Li4MgNi3O8 (P2/c) was studied in r2SCAN+U shifted to the HSE06 gap, where its long-wavelength index of refraction equals 2.45, its ε∞ equals 5.98, its index of refraction n for 589 nm light equals 2.88, its zero-frequency electronic birefringence Δn(0) equals 0.217, its 589 nm birefringence equals 0.318 and its direct absorption onset at α = 1 μm⁻¹ equals 2.18 eV.
Ni₉Ga₂Ge (P4/mmm, no. 123) was studied in r2SCAN meta-GGA, where its Vzz(Ga) equals -0.03 ×10²¹ V/m², its Vzz(Ge) equals 0.26 ×10²¹ V/m², its Ge quadrupolar asymmetry parameter ηQ equals 0.00, its magnitude of CQ(Ge) equals 1.25 MHz and its highest Ge NQR frequency equals 0.208 MHz.
CsTlSe₄ (Cm, no. 8) was studied in r2SCAN+rVV10, where its distance between nearest selenium atoms equals 2.34 angstrom, its first-neighbor distance r(Tl–Se) equals 3.10 angstrom and its first-neighbor distance r(Cs–Se) equals 3.62 angstrom.
Within HSE06 hybrid DFT, FeTi₃Sb₂(PO₄)₆ (R3, no. 146) is found to have a calculated bandgap energy of 1.83 eV.
double perovskite Sr₂InTaO₆ was studied in r2SCAN shifted to the HSE06 gap, where its direct absorption onset at α = 1 μm⁻¹ equals 6.17 eV, its calculated optical absorption onset relative to Eg equals 0.30 eV, its direct absorption onset at α = 10 μm⁻¹ equals 6.30 eV, its optical absorption coefficient for vertical transitions at a wavelength of 589 nm equals 0.00 per μm and its ideal solar cell efficiency η (thickness L = 0.5 μm, direct absorption) equals 0.0 %.
Within r2SCAN meta-GGA, RhIr2 (P4/mmm) is found to have an average net Bader charge per Rh atom of 0.10 e and an average net Bader charge per Ir atom of -0.05 e.
Y₈AuAs₃Te₄ (R3̄m, no. 166) was studied in r2SCAN+rVV10, where its Y 4d orbital occupancy per atom equals 2.1, its Au 5d orbital occupancy per atom equals 9.5, its Au 5d-band center vs. EF (occupied states) equals -5.26 eV, its As 4s orbital occupancy per atom equals 1.5, its As 4s-band center vs. EF (occupied states) equals -11.25 eV and its As 4p orbital occupancy per atom equals 4.0.
Within r2SCAN meta-GGA, Nd₃MnAlS₇ (P6₃, no. 173) is found to have a maximum atomic-sphere spin moment excluding 4f moments of 4.22 μB, an average spin splitting in the highest 1 eV of occupied states of 0.018 eV, an average spin splitting within 1 eV above the conduction band minimum of 0.018 eV and a ΔE (lowest non-altermagnetic order minus lowest altermagnetic order) of 0.0 meV per magnetic atom.
Within r2SCAN+U, CrTiMoO6 (P42nm) is found to have a me* (DOS) of 2.0 mₑ, an effective density of states for electrons at T = 300 K of 7.1e+19 cm^-3, an energy difference from the first conduction band to the next with the same spin of 0.44 eV, a separation between the spin-up and spin-down conduction band minima of 0.73 eV, a hole effective mass of 2.6 mₑ and a hole DOS effective mass of 4.7 mₑ.
Within r2SCAN meta-GGA, Cu₆InO₈Cl (Fm3̄m, no. 225) is found to have a magnetization M of 0.12 μB/atom.
Within r2SCAN meta-GGA, Fe₄Rh₄Pt₅ (I4/m, no. 87) is found to have a (ρλ)_max (worst transport axis) of 14.7 ×10⁻¹⁶ Ω m² and a current spin polarisation P of 45 %.
SbS2 (C2/m) was studied in r2SCAN+rVV10 shifted to the HSE06 gap, where its principal refractive index at 589 nm (axis nearly normal to the ab plane) equals 3.52, its real part of the refractive index for E ∥ b at 589 nm equals 3.95 and its n (λ = 589 nm, E at 5° to a) equals 4.42.
SrCu₃O₄ (Pm3̄n, no. 223) was studied in r2SCAN+U, where its average QTAIM atomic volume of Sr equals 13.4 Å³, its average QTAIM atomic volume of Cu equals 10.9 Å³ and its average QTAIM atomic volume of O equals 11.4 Å³.
YMgZnGa (F-43m) was studied in r2SCAN meta-GGA, where its heat of formation equals -0.41 eV/atom.
Within r2SCAN meta-GGA, Y3ScAl4 (P4/mmm) is found to have an Im ε_inter at ħω = 0.5 eV of 18, an Im ε_inter at ħω = 0.75 eV of 18, an Im ε_inter at ħω = 1 eV of 23, an Im ε_inter at ħω = 1.25 eV of 29, an Im ε_inter at ħω = 1.5 eV of 34 and an Im ε_inter at ħω = 2 eV of 31.
Ho3In5 (Cmcm) was studied in r2SCAN meta-GGA, where its incompressibility equals 65 GPa.
Within r2SCAN meta-GGA, MnFeRh₆ (P4/mmm, no. 123) is found to have a Mn 3d orbital occupancy per atom of 5.5, a Mn 3d-band center vs. EF (occupied states) of -2.93 eV, a Fe 3d orbital occupancy per atom of 6.4, a Fe 3d-band center vs. EF (occupied states) of -3.60 eV, a Rh 4d orbital occupancy per atom of 8.3 and a Rh 4d-band center vs. EF (occupied states) of -2.86 eV.
Cs₄Ag₂AsP (Amm2, no. 38) was studied in r2SCAN+rVV10 shifted to the HSE06 gap, where its long-wavelength index of refraction equals 2.57, its ε∞ equals 6.63, its index of refraction n for 589 nm light equals 3.17, its zero-frequency electronic birefringence Δn(0) equals 0.320, its 589 nm birefringence equals 0.853 and its direct absorption onset at α = 1 μm⁻¹ equals 1.85 eV.
Within r2SCAN+rVV10, InAsSe₃S (P1, no. 1) is found to have a distance to the convex hull of 96 meV per atom, a crystal binding energy relative to isolated atoms of 3.08 eV/atom and a crystallographic density Dx of 4.56 g/cm^3.
PtBiAs (P2₁3, no. 198) was studied in r2SCAN meta-GGA, where its As 4s orbital occupancy per atom equals 1.7, its As 4s-band center vs. EF (occupied states) equals -11.12 eV, its As 4p orbital occupancy per atom equals 3.5 and its As 4p-band center vs. EF (occupied states) equals -3.50 eV.
Within r2SCAN+U, BaYbCo₄O₇ (Pna2₁, no. 33) is found to have an average QTAIM atomic volume of Ba of 24.2 Å³, an average QTAIM atomic volume of Yb of 12.4 Å³, an average QTAIM atomic volume of Co of 10.5 Å³ and an average QTAIM atomic volume of O of 13.7 Å³.
Within r2SCAN meta-GGA, Sr₂Pd₄SnSi₃ (P4̄m2, no. 115) is found to have an ωp of 4.87 eV, a vF,rms of 6.41 ×10⁵ m/s, a ρ·λ of 13.6 ×10⁻¹⁶ Ω m², an ωp,min of 3.08 eV, a highest plasma frequency ωp in any direction of 5.55 eV and a best-axis ρλ of 10.3 ×10⁻¹⁶ Ω m².
Within r2SCAN meta-GGA, BaCd₂(AsO₄)₂ (R3̄, no. 148) is found to have an electron effective mass of 0.36 mₑ.
Er5Mo2O12 (C2) was studied in HSE06 hybrid DFT (remark: 4f moments left out), where its maximum absolute local magnetic moment on Mo (atomic-sphere integration) equals 0.48 μB.